Formula & Space group & Case & Method & Remark & Result \\
\hline
Cu7Ag & Fm-3m & - & r2SCAN & - & strongest Raman line efficiency 0 ×10⁻⁹ per cm per sr; total Raman efficiency 0 ×10⁻⁹ per cm per sr \\
orthorhombic Ag2CdSiTe2Se2 & Fmm2 & conduction electrons & HSE06 with spin–orbit coupling & - & Seebeck coefficient at 900 K (doping 1e+18 per cm³) -392 μV/K; Seebeck coefficient at 900 K (doping 1e+19 per cm³) -215 μV/K; Seebeck coefficient at 900 K (doping 1e+20 per cm³) -110 μV/K \\
hexagonal chromium dinitride & P-6m2 & - & r2SCAN & signs depend on the cell's orientation & ions' part of the Pockels coefficient (r22) 0.10 pm/V \\
Ba6TeSe3S2 & C2/m & - & r2SCAN+rVV10 & - & vibrational free energy (50 K) 18 meV/atom; vibrational free energy (100 K) 11 meV/atom; vibrational free energy (200 K) -17 meV/atom; vibrational free energy (298 K) -58 meV/atom; vibrational free energy (600 K) -226 meV/atom; vibrational free energy (1000 K) -509 meV/atom \\
monoclinic vanadium diarsenide & C2/m & conduction electrons & r2SCAN with spin–orbit coupling & The undoped crystal's own electrons and holes change the coefficient by 10 μV/K or more up to 10²⁰ per cm³ at 300 K, up to 10²¹ at 600 K and up to 10²¹ at 900 K, and the second set's often at heavier doping and lower temperature too. Those values hang on the overlap, and on giving electrons and holes the same relaxation time. r2SCAN can close a real gap. HSE06 gives these bands no gap & Seebeck coefficient at 600 K (doping 1e+18 per cm³) -27 μV/K; Seebeck coefficient at 600 K (doping 1e+19 per cm³) -27 μV/K; Seebeck coefficient at 600 K (doping 1e+20 per cm³) -34 μV/K; Seebeck coefficient at 600 K (doping 1e+21 per cm³) -50 μV/K \\
celestine (SrSO4) & Pnma & holes & HSE06 with spin–orbit coupling & - & Seebeck coefficient at 900 K (doping 1e+18 per cm³) 855 μV/K; Seebeck coefficient at 900 K (doping 1e+19 per cm³) 656 μV/K; Seebeck coefficient at 900 K (doping 1e+20 per cm³) 458 μV/K; Seebeck coefficient at 900 K (doping 1e+21 per cm³) 262 μV/K \\
Ni2Ge & Pnma & - & r2SCAN & - & highest phonon energy 37 meV \\
triclinic SrRh2(P2O7)2 & P-1 & - & r2SCAN & - & nearest neighbours (P–O) 1.50 Å; nearest neighbours (Rh–O) 2.01 Å; nearest neighbours (Sr–O) 2.46 Å \\
VMoF6 & Fm-3m & - & r2SCAN+U & has imaginary modes; without LO-TO splitting & highest zone-center phonon frequency 674 cm-1 \\
ullmannite-type PdSbS & - & - & PBEsol with spin–orbit coupling & - & electron phonon coupling lambda 0.40; three lowest branches share of lambda 12 %; superconducting temperature 0.28 K; superconducting temperature anisotropic 0.34 K; superconducting temperature by McMillan's formula 0.34 K; superconducting temperature by Allen and Dynes formula 0.35 K \\
spinel cadmium indate & - & evaluated at temperature T = 300 K & r2SCAN & - & frequency below which heat is carried in 100 nm grains (50%) 71 cm-1; frequency below which heat is carried in 100 nm grains (90%) 189 cm-1 \\
davidlloydite (Zn3(AsO4)2·4H2O) & - & - & r2SCAN & - & rms displacement at 298 K (As, a) 0.090 Å; rms displacement at 298 K (As, b) 0.082 Å; rms displacement at 298 K (As, c) 0.082 Å; rms displacement at 298 K (O, a) 0.117 Å; rms displacement at 298 K (O, b) 0.118 Å; rms displacement at 298 K (O, c) 0.104 Å \\
Ba3CaGe2 & Ibam & - & r2SCAN with spin–orbit coupling & The undoped crystal's own electrons and holes change the coefficient by 10 μV/K or more up to 10¹⁸ per cm³ at 300 K, up to 10¹⁹ at 600 K and up to 10²⁰ at 900 K, and the second set's often at heavier doping and lower temperature too. Those values, of which some even have their sign reversed, hang on the gap, and on giving electrons and holes the same relaxation time. r2SCAN usually makes a gap too narrow. HSE06 gives these bands a gap of 0.33 eV & undoped conductivity over relaxation time (a, 300 K) 0.064 ×10¹⁸ per Ω m s; undoped conductivity over relaxation time (a, 600 K) 0.86 ×10¹⁸ per Ω m s; undoped conductivity over relaxation time (a, 900 K) 2.6 ×10¹⁸ per Ω m s; undoped conductivity over relaxation time (b, 300 K) 0.011 ×10¹⁸ per Ω m s; undoped conductivity over relaxation time (b, 600 K) 0.16 ×10¹⁸ per Ω m s; undoped conductivity over relaxation time (b, 900 K) 0.50 ×10¹⁸ per Ω m s \\
monoclinic barium tellurate & P21/c & conduction electrons & r2SCAN with spin–orbit coupling & - & Seebeck coefficient at 300 K (doping 1e+18 per cm³) -425 μV/K; Seebeck coefficient at 300 K (doping 1e+19 per cm³) -233 μV/K; Seebeck coefficient at 300 K (doping 1e+20 per cm³) -83 μV/K; Seebeck coefficient at 300 K (doping 1e+21 per cm³) -20 μV/K \\
monoclinic YAl3N4 & Cm & evaluated at temperature T = 600 K & r2SCAN & - & median speed (heat carriers along the worst direction) 2.6 km/s; median lifetime (heat carriers along the worst direction) 6.4 ps \\
La2O2(CO3) & Ama2 & holes & HSE06 with spin–orbit coupling & - & highest power factor over relaxation time (300 K) 13 ×10¹⁰ W/(m K² s); highest power factor over relaxation time (600 K) 24 ×10¹⁰ W/(m K² s); highest power factor over relaxation time (900 K) 30 ×10¹⁰ W/(m K² s) \\